DFT results

formula  symmetry  theory  mean atomic volume [Å³/atom]
V2MoO7  Cc  r2SCAN+U+rVV10  10.5